tin nitride (I-43d, cubic)
functional: PBEsol
remark: doubtful
reciprocal of the direction-averaged inverse hole effective mass: 0.976 m₀

Hf3SSe5 (R3), -1% biaxial strain in the (0001) plane
functional: rev-vdW-DF2
remark: doubtful: the gap is so narrow that the bands may be inverted
reciprocal of the direction-averaged inverse hole effective mass: 0.252 m₀

Ti4LaBa2NaO12 (P-42m, tetragonal), at the lattice parameters of NaPb2LaTi4O12
functional: r2SCAN
remark: doubtful
reciprocal of the direction-averaged inverse hole effective mass: 2.096 m₀

TaInK4Cl12 (R-3m, rhombohedral), (0001)-plane biaxial strain: -1.5%
functional: PBEsol
remark: doubtful
reciprocal of the direction-averaged inverse hole effective mass: 1.389 m₀

Mg2SrP2 (P-3m1, trigonal), at the lattice parameters of SrMg2As2
functional: PBE+D3(BJ)
reciprocal of the direction-averaged inverse hole effective mass: 0.318 m₀

lithium antimonide (Fm-3m, cubic), (111)-plane biaxial strain: +1.2%
functional: PBE
reciprocal of the direction-averaged inverse hole effective mass: 0.273 m₀
strain energy: 1.265 meV atom⁻¹
average in-plane stress (σ_xx + σ_yy)/2 (tensile > 0): 1.098 GPa

diphosphorus triselenide, ultrathin sheet, ε_yy = +2%, other strain components zero, y in-plane and ⊥ shortest lattice vector
functional: PBE
remark: doubtful: it relaxed to a cell whose proportions differ from the given one's by over 8%
reciprocal of the direction-averaged inverse hole effective mass: 4.283 m₀
strain energy: 2.218 meV atom⁻¹
σ_2D (uniaxial, tensile positive): 0.646 N/m

Cu2InAlO4 (P-6m2), at 6 GPa
functional: PBEsol
remark: doubtful: the differences between the cells may be largely numerical noise or rounding
reciprocal of the direction-averaged inverse hole effective mass: 1.327 m₀

BST50 (Fm-3m, cubic), -1% [110] uniaxial strain
functional: PBE
remark: doubtful
reciprocal of the direction-averaged inverse hole effective mass: 1.185 m₀

LaYO3 (C2/m), -2% biaxial strain in the (001) plane
functional: mBJ
reciprocal of the direction-averaged inverse hole effective mass: 2.304 m₀

HfSnSiO6 (P2, monoclinic)
functional: PBE
remark: doubtful
reciprocal of the direction-averaged inverse hole effective mass: 2.977 m₀

Ge5SSe2Te2 (Cm)
functional: PBEsol
reciprocal of the direction-averaged inverse hole effective mass: 0.087 m₀

Y2MgTe4 (P-6m2, hexagonal), +2% biaxial strain in (0001), no Poisson relaxation
functional: PBE
reciprocal of the direction-averaged inverse hole effective mass: 0.771 m₀
strain energy: 6.607 meV atom⁻¹
average in-plane stress (σ_xx + σ_yy)/2 (tensile > 0): 1.244 GPa

Sr2ZrHfO6 (P4/mcc)
functional: LDA
remark: doubtful
reciprocal of the direction-averaged inverse hole effective mass: 2.442 m₀

2H-copper gallium oxide (P63/mmc, hexagonal), (0001)-plane biaxial strain: +1%
functional: r²SCAN+D3(BJ)
remark: doubtful
reciprocal of the direction-averaged inverse hole effective mass: 3.478 m₀

PtZr3S8 (R-3m, rhombohedral), (11-20)-plane biaxial strain: -3%
functional: GFN1-xTB (tight binding)
reciprocal of the direction-averaged inverse hole effective mass: 1.012 m₀

ordered PbS0.5Se0.5, ultrathin sheet
functional: PW91
remark: doubtful
reciprocal of the direction-averaged inverse hole effective mass: 0.220 m₀

InScY2N4 (I-4m2, tetragonal), (001)-plane biaxial strain: +3%
functional: PW91
remark: doubtful
reciprocal of the direction-averaged inverse hole effective mass: 0.348 m₀

cesium auride (Pm-3m, cubic), -1.5% [111] uniaxial strain
functional: LDA
reciprocal of the direction-averaged inverse hole effective mass: 0.094 m₀
strain energy: 0.926 meV atom⁻¹
uniaxial tensile stress (negative in compression): -0.593 GPa

Y2GeSiO7 (Cm, monoclinic)
functional: PBE
remark: doubtful
reciprocal of the direction-averaged inverse hole effective mass: 3.120 m₀

ordered LiCl0.8Br0.2 (I4/mmm, tetragonal), external pressure of 8 GPa
functional: r²SCAN+rVV10
reciprocal of the direction-averaged inverse hole effective mass: 0.840 m₀

ordered GaP0.5As0.5 (Pmn21, orthorhombic), (001)-plane biaxial strain: -2%
functional: PBEsol+D3
reciprocal of the direction-averaged inverse hole effective mass: 0.160 m₀

Zn8Cd2S8TeSe (Pm, monoclinic), uniaxial strain ∥ [100]: +1.5%, transverse dimensions constant
functional: PBEsol
reciprocal of the direction-averaged inverse hole effective mass: 0.306 m₀
strain energy: 1.295 meV atom⁻¹
uniaxial tensile stress (negative in compression): 1.548 GPa

Y3GeN3O2 (Fmm2, orthorhombic)
functional: PBEsol
reciprocal of the direction-averaged inverse hole effective mass: 0.939 m₀